Computed values

tetragonal BaNi2Ge2 [I4/mmm, No. 139]; GGA-PBE; theoretical density 6.399 g/cm³; average distance from each atom to its closest neighbor 2.596 angstrom; unit cell dimension a 4.253 angstrom; unit cell dimension c 11.48 angstrom; average distance from the Ba site to its 16 nearest neighbors 3.547 angstrom
TiSiC2 [P3m1]; GGA-PBE; unit cell dimension a 3.197 angstrom; unit cell dimension c 21.38 angstrom; theoretical density 3.509 g/cm³; average distance from each atom to its closest neighbor 1.942 angstrom; minimum distance from Si to its nearest neighbors 1.895 angstrom; longest Si–X distance (X = first-shell neighbor) 1.943 angstrom
cubic SrHfSe3 [Pm-3m, No. 221]; GGA-PBE; lowest zone-center optical phonon frequency (negative if imaginary) -61.84 1/cm
tetragonal Hf2TiN2O [I4/mmm, No. 139], pressurized to 16 GPa; PET-OMat-S (machine-learned potential); mean atomic volume 10.5 A^3/atom